DFT results

Compound & Symmetry & Case & Theory & Result \\
\hline
YbIn2O4 & C2/m & - & PET-OMat-S (machine-learned potential) & bulk modulus K 106 GPa \\
RbLiZnTe₂ & I-4m2, #119 & in the unit cell of KLiZnTe₂ & DD-RSH-CAM & calculated minimum direct band gap 2.984 eV \\
Ir₃Pt₉Al₄ & Amm2, #38 & - & r2SCAN & heat of formation -0.64 eV per atom \\
Ag₂ZnSnSTe₃ & Cm, #8 & - & mTASK & median of the energy distribution of optical transitions 4.384 eV \\
HgSbAs & P3m1, #156 & - & LDA & bulk modulus K 77 GPa \\
Ag₂MnGaSe₄ & Ama2, #40 & - & SevenNet-0 (machine-learned potential) & heat of formation -0.35 eV per atom \\
Y₂C₃N₆ & R-3c, #167 & +3.6% (0001) biaxial strain & r2SCAN & energy relative to the unstrained structure 11.56 meV/atom; avg. in-plane stress (+ = tension) 3.296 GPa \\
CoPb₈ & P-62m, #189 & in the unit cell of CoIn₈ & PBEsol & D(E) averaged from about 0.2 eV below to about 0.2 eV above EF 0.522 states/eV per atom \\